Calculated properties

tetragonal Hg2CdSnSe4 [I-42m]; SCAN; computed energy band gap: 0.23 eV
tetragonal VHfGe [P4/nmm], (100) surface, 7.3 Å slab; hybrid DFT (HSE06); near-Fermi-level density of states (DOS, window half-width ≈ 0.2 eV): 0.565 states/eV per atom
monoclinic Al2In4B2SbAs7 [Cm]; DFT (PBEsol); computed energy band gap: 0.00 eV
cubic PdPtZr6 [Pm-3], titanium-on-zirconium substitution (Ti_Zr), site fraction 1/24; DFT (r2SCAN); near-Fermi-level density of states (DOS, window half-width ≈ 0.4 eV): 1.065 states/eV per atom